{"compound": "WMo3Se2Te6", "space_group": "P3m1", "system": "neutral Se-on-Te antisite (site 5 of 6), 36-atom cell, from the pure elements", "method": "r2SCAN+rVV10", "ΔEf [eV]": -0.76}
{"compound": "HfTaSe3Te", "space_group": "Pm", "system": "neutral Se vacancy (site 4 of 6), 24-atom cell, from the pure elements", "method": "PBE+D3(BJ)", "ΔEf [eV]": 3.66}
{"compound": "Hg2SeTe", "space_group": "P3m1", "system": "neutral Se-on-Hg antisite (next to 1 Se and 3 Te), 36-atom cell, from the pure elements", "method": "PET-OMAD-S (machine-learned potential)", "ΔEf [eV]": 1.28}
{"compound": "OsSi", "space_group": "R3", "system": "neutral Va_{Si} defect (4-fold site), 32-atom supercell at +1% equibiaxial strain parallel to (111), Si-rich growth conditions", "method": "DFT-PBE", "remark": "doubtful: it includes the strain energy of another functional's geometry", "ΔEf [eV]": 2.37}
{"compound": "Ta2Nb3N5", "space_group": "P-6m2", "system": "neutral B interstitial, 40-atom cell, from the pure elements", "method": "DFT-PBE", "remark": "doubtful: it includes the strain energy of another functional's geometry", "ΔEf [eV]": 5.38}
{"compound": "Cd2Sn3O8", "space_group": "C2/m", "system": "neutral Cd_{Sn} defect (site 2 of 2), 26-atom host supercell, chemical potentials taken from the elemental phases", "method": "DFT-PBE", "ΔEf [eV]": 4.95}
{"compound": "ordered Sn0.25Ge0.625Si0.125", "space_group": "P3m1", "system": "neutral H_{i} defect, 32-atom host supercell, chemical potentials taken from the elemental phases", "method": "DFT-PBE", "remark": "doubtful: it includes the strain energy of another functional's geometry", "ΔEf [eV]": 1.23}
{"compound": "ordered In0.5Ga0.5As", "space_group": "P1", "system": "neutral In_{Ga} defect (site 1 of 3), 24-atom host supercell, chemical potentials taken from the elemental phases", "method": "LAK", "remark": "doubtful: it includes the strain energy of another functional's geometry", "ΔEf [eV]": 0.33}
{"compound": "rock-salt ZrN", "space_group": "Fm-3m", "system": "neutral H interstitial, 32-atom cell, Zr-rich", "method": "PET-OMAD-S (machine-learned potential)", "ΔEf [eV]": 1.27}
{"compound": "MoO3", "space_group": "Pnna", "system": "neutral O_{i} defect, Mo-rich environment, 32 atoms per supercell", "method": "PET-MAD-S 1.6 (machine-learned potential)", "ΔEf [eV]": 4.38}
{"compound": "B20 CoSi", "system": "neutral O_{i} defect, Si-rich environment, 32 atoms per supercell", "method": "DFT-PBEsol", "remark": "doubtful", "ΔEf [eV]": 2.32}
{"compound": "HfWN2", "space_group": "P3", "system": "neutral Va_{W} defect (6-fold site), 36-atom host supercell, chemical potentials taken from the elemental phases", "method": "PET-MAD-S 1.6 (machine-learned potential)", "ΔEf [eV]": 1.60}
{"compound": "GaAl5As6", "space_group": "Cm", "system": "neutral H interstitial, 36-atom cell, from the pure elements", "method": "PET-MAD-S 1.6+D3(BJ) (machine-learned potential)", "ΔEf [eV]": 1.64}
{"compound": "WTiCAl", "space_group": "R3m", "system": "neutral Ti vacancy, 28-atom cell, from the pure elements", "method": "DFT-PBE", "ΔEf [eV]": 2.98}
{"compound": "ordered Sn0.875Si0.125", "space_group": "P-43m", "system": "neutral Va_{Sn} defect (next to 1 Si and 3 Sn), Sn-rich environment, 32 atoms per supercell", "method": "DFT-PBE", "ΔEf [eV]": 1.43}
{"compound": "Ti3CN2", "space_group": "P-3m1", "system": "neutral C interstitial, 24-atom cell, from the pure elements", "method": "DFT-PBEsol", "ΔEf [eV]": 5.82}
{"compound": "W3GeSi5", "space_group": "Cm", "system": "neutral C_{i} defect, 27-atom host supercell, chemical potentials taken from the elemental phases", "method": "DFT (LDA)", "remark": "doubtful: it includes the strain energy of another functional's geometry", "ΔEf [eV]": 3.78}
{"compound": "hexagonal CsMgCl3", "space_group": "P63/mmc", "system": "neutral Cl vacancy, 30-atom cell, from the pure elements", "method": "SevenNet-l3i5 (machine-learned potential)", "ΔEf [eV]": 2.49}
{"compound": "Hf3WC4", "space_group": "R-3m", "system": "neutral Va_{W} defect, 32-atom host supercell, chemical potentials taken from the elemental phases", "method": "MACE-MPA-0 (machine-learned potential)", "ΔEf [eV]": 4.51}
{"compound": "Zr4Al2CO", "space_group": "P-3m1", "system": "neutral C vacancy, 32-atom cell, from the pure elements", "method": "MACE-MPA-0 (machine-learned potential)", "ΔEf [eV]": 2.76}
{"compound": "CSi2O6", "space_group": "C2", "system": "neutral Si vacancy, 36-atom cell, from the pure elements", "method": "PBE+D3(BJ)", "remark": "doubtful: it includes the strain energy of another functional's geometry", "ΔEf [eV]": 13.66}
{"compound": "Hf2GaSb3", "space_group": "P-4m2", "system": "neutral Va_{Sb} defect (8-fold site), 24-atom host supercell, chemical potentials taken from the elemental phases", "method": "DFT-PBE", "remark": "doubtful: it includes the strain energy of another functional's geometry", "ΔEf [eV]": 1.89}
{"compound": "TaNb4N5", "space_group": "P-6m2", "system": "neutral N vacancy (site 2 of 3), 40-atom cell, from the pure elements", "method": "SevenNet-0 (machine-learned potential)", "ΔEf [eV]": 3.28}
{"compound": "ZrSn3S8", "space_group": "R-3m", "system": "neutral Va_{S} defect (next to 3 Sn), 24-atom host supercell, chemical potentials taken from the elemental phases", "method": "DFT-PBE", "ΔEf [eV]": 0.94}
{"compound": "Zr2CS MAX phase", "space_group": "P63/mmc", "system": "neutral C vacancy, 32-atom cell, from the pure elements", "method": "rev-vdW-DF2", "remark": "doubtful: it includes the strain energy of another functional's geometry", "ΔEf [eV]": 3.31}
{"compound": "fergusonite YNbO4", "system": "neutral Y_{Nb} defect, 24-atom host supercell, chemical potentials taken from the elemental phases", "method": "SevenNet-0+D3(BJ) (machine-learned potential)", "ΔEf [eV]": 2.79}
{"compound": "ordered Sc0.25In0.5Al0.25N", "space_group": "C2/m", "system": "neutral Al_{In} defect, 32-atom host supercell, chemical potentials taken from the elemental phases", "method": "MACE-MPA-0 (machine-learned potential)", "ΔEf [eV]": -2.70}
{"compound": "ordered In0.2Ga0.8N", "space_group": "I-4", "system": "neutral He_{i} defect, 30-atom host supercell, chemical potentials taken from the elemental phases", "method": "DFT-r2SCAN", "ΔEf [eV]": 2.20}
{"compound": "PtSeTe", "space_group": "P3m1", "system": "neutral Pt-on-Te antisite, 27-atom cell, from the pure elements", "method": "DFT-PBEsol", "ΔEf [eV]": 1.42}
{"compound": "ZrTaC2", "space_group": "R-3m", "system": "neutral Va_{Ta} defect, 28-atom host supercell, chemical potentials taken from the elemental phases", "method": "DFT-PBE", "remark": "doubtful: it includes the strain energy of another functional's geometry", "ΔEf [eV]": 6.48}
{"compound": "InGa3Se4", "space_group": "P3m1", "system": "neutral Ga vacancy (site 1 of 3), 32-atom cell, from the pure elements", "method": "PBE+D3", "remark": "doubtful: it includes the strain energy of another functional's geometry", "ΔEf [eV]": 2.48}
{"compound": "Si2C", "space_group": "Imm2", "system": "neutral Va_{Si} defect (next to 2 C), Si-rich environment, 30 atoms per supercell", "method": "PBE+D3", "remark": "doubtful: it includes the strain energy of another functional's geometry", "ΔEf [eV]": 0.46}